DFT results

perovskite BaTiO3 with 1 In for Ti and 1 F for O in 8 formula units, lowest arrangement found, stress-free, space group P1
functional: DD-PBE0 on r2SCAN+rVV10 geometries
remark: not checked against measurements
calculated E_gap: 3.98 eV

perovskite BaTiO3 with 1 W substituting for Ti and 1 Ba vacancy per 8 formula units, lowest-energy configuration in the search, zero-stress geometry, symmetry R3m
functional: DD-PBE0 on r2SCAN+rVV10 geometries
remark: not checked against measurements
calculated E_gap: 3.32 eV

polar o-HfO2 with 6.25% of the cations replaced by Sc and 1.56% of the O sites left vacant as compensation, polar-phase (111) in-plane lattice, ε∥ = +1%, this phase in its lowest-energy epitaxial orientation, single quasirandom Hf30Sc2O63 supercell
functional: HSE06 on r2SCAN+rVV10 geometries
remark: not checked against measurements
calculated E_gap (counting any defect levels): 5.10 eV

AbC/BcA-stacked ZrSSe over SnS2 (S, Zr and Se planes from the bottom up), stacking listed bottom to top, anions in uppercase, layers strained to a common in-plane lattice constant
functional: DFT-LDA
remark: not checked against measurements
calculated E_gap: 0.26 eV

Be-doped wurtzite ZnO with Be on 25% of cation sites, ε = -3% (biaxial), (0001) film, Zn36Be12O48 SQS supercell, collective wurtzite-to-wurtzite inversion via the layered-hexagonal geometry
functional: HSE06 on r2SCAN+rVV10 geometries
remark: the band's highest image may be no saddle
calculated E_gap (at the transition state): 3.25 eV

zinc blende GaN co-doped with 8.33% Mg and 8.33% Sn on the cation sites, fully relaxed Ga40Mg4Sn4N48 supercell, one special quasi-random structure
functional: DFT-LDA
remark: the same calculation in HSE06 missed its lab check
calculated E_gap (counting any defect levels): 1.28 eV

layered hexagonal (held flat) GaN with Sr on 4.17% of the cation sites and Ge on 4.17% of the cation sites, stress-free, one quasi-random Ga44Sr2Ge2N48 cell
functional: DFT-LDA
remark: the same calculation in HSE06 missed its lab check
calculated E_gap (counting any defect levels): 1.44 eV

bilayer of α-In2Se3-type In2Te3 (fourfold side down) on α-In2Se3-type In2Te3 (fourfold side up) in AcBbA CbBaC stacking, stacking order: bottom → top, anions: uppercase
functional: rev-vdW-DF2
remark: not checked against measurements
calculated E_gap: 0.35 eV

(Sr, Zr)-codoped w-GaN with Sr on 25% and Zr on 25% of cation sites, fully relaxed Ga24Sr12Zr12N48 supercell, one special quasi-random structure
functional: HSE06 on r2SCAN+rVV10 geometries
remark: this method missed its lab check
calculated E_gap (counting any defect levels): 2.28 eV

polar o-ZrO2 with 6.25% of the cations replaced by In and 1.56% of the O sites left vacant as compensation, (001) film biaxially strained by +2%, one Zr30In2O63 SQS, P reversal in 32 f.u., lowest path found, path unconstrained
functional: HSE06 on r2SCAN+rVV10 geometries
remark: the saddle is unconfirmed
calculated E_gap (at the transition state): 4.88 eV

layered hexagonal polymorph of GaN (kept unbuckled) with calcium on 18.8% of the metal sites and 6.25% of the nitrogen sites vacant for charge balance, fully relaxed Ga39Ca9N45 supercell, one special quasi-random structure
functional: HSE06 on r2SCAN+rVV10 geometries
remark: this method missed its lab check
calculated E_gap (counting any defect levels): 1.33 eV

polar orthorhombic (Pca21) Hf0.5Zr0.5O2 with Li on 6.25% of the cation sites and compensating vacancies on 4.69% of the O sites, stress-free, one quasi-random Hf15Zr15Li2O61 cell, lowest unconstrained path found for polarization reversal in 32 formula units
functional: HSE06 on r2SCAN+rVV10 geometries
remark: the polar phase is strongly distorted
calculated E_gap (at the transition state): 5.54 eV

zinc blende AlN co-doped with 12.5% Sr and 12.5% Zr on the cation sites, fully relaxed Al36Sr6Zr6N48 supercell, one special quasi-random structure
functional: HSE06 on r2SCAN+rVV10 geometries
remark: this method missed its lab check
calculated E_gap (counting any defect levels): 2.58 eV

untwisted (0°) bilayer of MgCl2 atop PtS2 with the stacking sequence AbC AbC, stacking listed bottom to top, anions in uppercase, layers strained to a common in-plane lattice constant
functional: optB86b-vdW
remark: not checked against measurements
calculated E_gap: 1.73 eV

wz-AlN with Zr and compensating vacancies on 6.25% and 2.08% of the cation lattice sites, respectively, (0001) film biaxially strained by 0%, one Al44Zr3N48 SQS, P reversal in 48 f.u., lowest path found, path unconstrained
functional: HSE06 on r2SCAN+rVV10 geometries
calculated E_gap (at the transition state): 3.44 eV

Cd-doped wurtzite ZnO with Cd on 8.33% of cation sites, ε = 0% (biaxial), (0001) film, Zn44Cd4O48 SQS supercell, collective wurtzite-to-wurtzite inversion via the layered-hexagonal geometry
functional: HSE06 on r2SCAN+rVV10 geometries
calculated E_gap (at the transition state): 2.61 eV

bilayer of GaSe-type GaInS2 (S-In-Ga-S from the bottom) on PtSe2 in AbC AccA stacking, stacking listed bottom to top, anions in uppercase, layers strained to a common in-plane lattice constant
functional: rev-vdW-DF2
remark: not checked against measurements
calculated E_gap: 1.02 eV

polar o-Hf0.5Zr0.5O2 with 3.12% of the cations replaced by Be and 1.56% of the O sites left vacant as compensation, (001) film biaxially strained by -2%, one Zr16Hf15BeO63 SQS, P reversal in 32 f.u., lowest path found, path unconstrained
functional: HSE06 on r2SCAN+rVV10 geometries
calculated E_gap (at the transition state): 5.48 eV

polar orthorhombic (Pca21) HfO2 with Er on 6.25% of the cation sites and compensating vacancies on 1.56% of the O sites, (001) film at 0% biaxial strain, one quasi-random Hf30Er2O63 cell, uniform polarization reversal through the tetragonal structure
functional: HSE06 on r2SCAN+rVV10 geometries
remark: the tetragonal structure is no minimum here, so the path may pass by others; 4f levels left out
calculated E_gap (at the transition state): 5.41 eV

Y/V co-substituted Pca2₁ Hf0.5Zr0.5O2 (Y on 9.38% of cation sites, V on 9.38% of cation sites), fully relaxed Hf13Zr13Y3V3O64 supercell, one special quasi-random structure
functional: HSE06 on r2SCAN+rVV10 geometries
remark: not checked against measurements; the polar phase is strongly distorted
calculated E_gap (counting any defect levels): 3.53 eV

NaCl-type MgO–ZnO superlattice with (111) orientation, 1 + 1 cation planes per period, cell relaxed to zero stress, R-3m
functional: DFT-LDA
remark: not checked against measurements
calculated E_gap: 2.88 eV

polar o-HfO2 with 12.5% of the cations replaced by Gd and 3.12% of the O sites left vacant as compensation, polar-phase (111) in-plane lattice, ε∥ = +2%, this phase in its lowest-energy epitaxial orientation, single quasirandom Hf28Gd4O62 supercell
functional: DFT-LDA
remark: not checked against measurements; 4f levels left out
calculated E_gap (counting any defect levels): 3.77 eV

(Sr, Sn)-codoped w-GaN with Sr on 4.17% and Sn on 4.17% of cation sites, unstressed, one Ga44Sr2Sn2N48 SQS, +P to −P along the lowest unconstrained path located, 48 f.u. switched
functional: HSE06 on r2SCAN+rVV10 geometries
calculated E_gap (at the transition state): 2.41 eV

bilayer of GaSe-type GaInSe2 (Se-In-Ga-Se from the bottom) on ZrSe2 in AbC AbbA stacking, stacking listed bottom to top, anions in uppercase, layers strained to a common in-plane lattice constant
functional: HSE06 on r2SCAN+rVV10 geometries
remark: not checked against measurements
calculated E_gap: 1.32 eV